First-principles data

We ran PBEsol at r2SCAN's lattice on a gallium–boron defect pair (GaMg–BMg) in MgO (charge +2, Cs symmetry) and found that its average B–O bond length over 3 bonds to the defect B is 1.413 angstrom.